According to PET-MAD-S 1.6 (machine-learned potential), the (11-20) surface of MgPbSSe in R3m (6.1 Å film) has a surface energy of 0.6 J/m².
According to PET-MAD-S 1.6 (machine-learned potential), W2MoN3(10-10) in P-62m (8.6 Å thick film) has a surface energy of 2.2 J/m².
At the PBE+D3(BJ) level, the (10-10) surface of Cu2Al3 in P-3m1 (3.6 Å film) (remark: doubtful: it includes the strain energy of another functional's geometry) shows a surface energy of 1.9 J/m².
At the PBE level, the (10-10) surface of MgIn5 in P-62m (10.1 Å film) shows a surface energy of 0.4 J/m².
At the AM05 level, CoCu(11-20) in R-3m (6.2 Å thick film) (remark: doubtful: it includes the strain energy of another functional's geometry) shows a surface energy of 2.7 J/m².
According to PET-MAD-S 1.6 (machine-learned potential), the (10-10) surface of Ta2NbN3 in P-62m (13.5 Å film) has a surface energy of 3.3 J/m².
According to PW91, B2 FeRh(110) in Pm-3m (8.4 Å thick film) (remark: doubtful: it includes the strain energy of another functional's geometry) has a surface energy of 1.9 J/m².
According to PET-MAD-S 1.6 (machine-learned potential), the (11-20) surface of GaAlPSb in P3m1 (12.3 Å film) has a surface energy of 0.4 J/m².
According to PET-OMat-S (machine-learned potential), LiCoAs(001) in P4/nmm (12.1 Å thick film) has a surface energy of 0.3 J/m².
At the PBEsol level, BaTaS3(10-10) in P6_3/mmc (11.8 Å thick film) shows a surface energy of 0.3 J/m².
According to PBEsol, CuSn4(110) in Ccce (11.3 Å thick film) (remark: doubtful: it includes the strain energy of another functional's geometry) has a surface energy of 0.7 J/m².
According to LDA, the (010) surface of AlGa2B3N6 in Cm (8.6 Å film) (remark: doubtful: it includes the strain energy of another functional's geometry) has a surface energy of 0.4 J/m².
At the PET-MAD-S 1.6 (machine-learned potential) level, the (001) face of hessite (Ag2Te) (15.2 Å thick film) shows a surface energy of 0.4 J/m².
At the PW91 level, HfTi2(11-20) in P-6m2 (4.7 Å thick film) (remark: doubtful: it includes the strain energy of another functional's geometry) shows a surface energy of 1.9 J/m².
According to PBEsol, NiAgCu2(110) in P4mm (3.8 Å thick film) has a surface energy of 1.7 J/m².
According to PBE+D3(BJ), the (101) surface of Bi2O2Se in I4/mmm (7.4 Å film) (remark: doubtful: it includes the strain energy of another functional's geometry) has a surface energy of 0.7 J/m².
At the LDA level, tetragonal WSi2(110) in I4/mmm (4.5 Å thick film) shows a surface energy of 2.6 J/m².
At the PBE level, Pb2SnSeTe2(100) in Imm2 (4.4 Å thick film) (remark: doubtful: it includes the strain energy of another functional's geometry) shows a surface energy of 0.2 J/m².
At the PBE+D3(BJ) level, In2SeS(100) in Pmn2_1 (8.2 Å thick film) (remark: doubtful: it includes the strain energy of another functional's geometry) shows a surface energy of 0.6 J/m².
According to PET-OMat-S (machine-learned potential), TiCrO4(100) in Cmmm (9.6 Å thick film) has a surface energy of 0.8 J/m².
According to WC, Ga3AlAs4(11-20) in P3m1 (6.0 Å thick film) (remark: doubtful: it includes the strain energy of another functional's geometry) has a surface energy of 0.7 J/m².
According to PBE+D3, Cu3Ti-type Cu3Sn(100) (4.2 Å thick film) (remark: doubtful: it includes the strain energy of another functional's geometry) has a surface energy of 1.3 J/m².
At the PBE level, LiGaTe2(11-20) in R3m (11.0 Å thick film) shows a surface energy of 0.2 J/m².
At the PET-OMat-S (machine-learned potential) level, Be2YNbSi2(11-20) in P-3m1 (3.7 Å thick film) shows a surface energy of 1.9 J/m².
At the PBE level, the (001) surface of pyrite-type PtBi2 in Pa-3 (6.8 Å film) shows a surface energy of 0.5 J/m².
At the PBEsol level, IrPdGe(100) in P4/nmm (5.8 Å thick film) (remark: doubtful: it includes the strain energy of another functional's geometry) shows a surface energy of 1.7 J/m².
According to LDA, TaSiAs(100) in P4/nmm (5.3 Å thick film) (remark: doubtful: it includes the strain energy of another functional's geometry) has a surface energy of 2.3 J/m².
According to PET-OMat-S (machine-learned potential), Pb5Se4Te(11-20) in R-3m (4.4 Å thick film) has a surface energy of 0.2 J/m².
At the PBEsol level, TiCoSi(100) in Pnma (6.1 Å thick film) shows a surface energy of 2.9 J/m².
According to r2SCAN+SOC, SnPb2CGe2(100) in I-4m2 (4.2 Å thick film) (remark: doubtful: it includes the strain energy of another functional's geometry) has a surface energy of 0.5 J/m².
According to PW91, the (110) surface of zinc-blende CdS in F-43m (6.2 Å film) (remark: doubtful: it includes the strain energy of another functional's geometry) has a surface energy of 0.4 J/m².
According to r2SCAN+rVV10, Cr2In(110) in I4/mmm (10.6 Å thick film) (remark: doubtful: it includes the strain energy of another functional's geometry) has a surface energy of 1.8 J/m².